Calculated properties

We ran PBEsol+DMFT on ZrNbSi (space group P-62m) and found that its theoretical band gap E_g is 0.00 eV. We ran revTPSS on RhBiSe (space group P2_13) (at 1.5 GPa) and found that its theoretical band gap E_g is 0.34 eV. When pyrite-type lead dioxide (space group Pa-3) is calculated with r²SCAN, the bulk modulus is 161 GPa. Experiment gives PbO2 (rutile type, P42/mnm) a bulk modulus of 175 GPa. We ran GGA-PBEsol on Ti3Fe4Ga (space group P4/mmm) (+1.5% biaxial strain in the (001) plane) and found that its average volume per atom is 12.4 Å³ per atom. We ran MACE-MPA-0 (machine-learned potential) on Co7PtNi2 (space group P3m1) and found that its lowest zone-center optical phonon frequency (negative if imaginary) is 39.67 cm^-1. We ran r²SCAN on C20H8F2Mn2O8S2 (space group P-1) (remark: doubtful: it includes the strain energy of another functional's geometry) and found that its ΔH_f is -0.47 eV per atom. We ran AM05 on NaGaTe2 (space group P-4m2) and found that its theoretical band gap E_g is 0.33 eV. When Fe13Ge3 (space group Pm-3m) (-1.5% uniaxial strain along [111]) is calculated with HSE12s, the theoretical band gap E_g is 0.00 eV. When TiBiO3 (space group Pm-3m) is calculated with r²SCAN, the ΔH_f is -2.16 eV per atom. When HfNb2WO10 (space group P4) (at 10 GPa) is calculated with r²SCAN, the average volume per atom is 12.1 Å³ per atom. When Ba4Bi2S (space group I4/mmm) (at 3 GPa) is calculated with SG4, the average volume per atom is 39.6 Å³ per atom. When ordered ZrMo1.5W0.5O8 (space group P1) (+1% biaxial strain in the (001) plane, other dimensions held) is calculated with TPSS, the theoretical smallest valence-to-conduction band gap at the same k-point is 3.136 eV. When ScAgZn4 (space group P6_3mc) is calculated with r²SCAN, the average volume per atom is 15.8 Å³ per atom. When Na2NbVS4 (space group P-6m2) is calculated with GGA-PBEsol (remark: doubtful: the result may have an error that comes from the set-up or the analysis), the conduction-band effective mass is 0.85 m0. When Ti3NbCN2 (space group Imm2) is calculated with GGA-PBEsol, the ΔH_f is -1.30 eV per atom. When CuSiP2 (space group I-42d) is calculated with PET-OMAD-S (machine-learned potential), the single-crystal elastic constant C44 is 22.04 GPa and the Poisson's ratio (Voigt–Reuss–Hill average) is 0.422. When MnTe2 (space group C2/m) is calculated with r2SCAN+rVV10 (remark: doubtful: it includes the strain energy of another functional's geometry), the ΔH_f is -0.40 eV per atom. As measured, MnTe2 (Pa-3) has a formation enthalpy of -30 kcal/mol (298 K). We ran LDA on BaZrN2 (space group I-42d) (remark: doubtful: it includes the strain energy of another functional's geometry) and found that its ΔH_f is -1.49 eV per atom. When CaCo2Ge2 (space group I4/mmm) is calculated with r²SCAN, the electronic density of states near the Fermi level (within about 0.4 eV) is 0.464 states/eV per atom. We ran GGA-PBEsol on IrPtRh4Ni2Al8 (space group Imm2) (-4.5% uniaxial strain along [001]) and found that its electronic density of states near the Fermi level (within about 0.4 eV) is 0.370 states/eV per atom, its E_strained − E_unstrained is 3.235 meV per atom and its σ (uniaxial, tension positive) is 0.358 GPa. When HgMg5Se4Te2 (space group P3m1) is calculated with GGA-PBEsol, the average volume per atom is 28.8 Å³ per atom. We ran HSE on AuCu (space group Pm-3m) (-2.4% biaxial strain in the (001) plane) and found that its electronic density of states near the Fermi level (within about 0.2 eV) is 0.236 states/eV per atom and its average v_F is 15.16 10⁵ m/s. When SbB2NAs2 (space group Imm2) (at 1 GPa) is calculated with r2SCAN+D3(BJ), the average volume per atom is 14.9 Å³ per atom. We ran r²SCAN on CsMnFeCl6 (space group P-31c) (remark: not the ground state) and found that its ρ_calc is 2.706 g/cm3, its average nearest-neighbour interatomic distance is 2.534 Å, its cell parameter a is 6.420 Å and its unit-cell edge length c is 15.70 Å. When barium zirconate (space group I4/mcm) (+4.5% shear strain between [100] and [001]) is calculated with optPBE-vdW (remark: doubtful), the harmonic average of the effective mass of holes over crystal directions is 1.802 m0. When cadmium metaniobate (space group C2/m) (-3.6% biaxial strain in the (001) plane, other dimensions held) is calculated with GGA-PBEsol, the theoretical smallest valence-to-conduction band gap at the same k-point is 3.199 eV. We ran LDA on Ti2FeNi9 (space group P4/mmm) and found that its magnetic moment is 0.38 μ_B/atom. When ZnGeO3 (space group Pnma) is calculated with HSE, the theoretical band gap E_g is 3.91 eV. We ran GGA-PBEsol on In3Al2As2Sb3 (space group R3m) (-3% biaxial strain in the (0001) plane) and found that its E_strained − E_unstrained is 17.87 meV per atom and its avg. in-plane stress (+ = tension) is -3.306 GPa. We ran HSE on YPd6Sb (space group P4/mmm) (+2.4% uniaxial strain along [001]) and found that its theoretical band gap E_g is 0.00 eV. We ran MACE-MPA-0 (machine-learned potential) on Cd4SnSe5 (space group R-3m) and found that its single-crystal elastic constant C44 is 23.89 GPa, its Poisson's ratio (Voigt–Reuss–Hill average) is 0.321, its polycrystalline longitudinal elastic wave velocity v_l is 3.577 km s⁻¹, its aggregate shear-wave velocity V_S is 1.836 km s⁻¹ and its Debye characteristic temperature from elastic data is 210.9 K. When Ca2Ag (space group Pnma) is calculated with r2SCAN-L (remark: doubtful: it includes the strain energy of another functional's geometry), the ΔH_f is -0.19 eV per atom.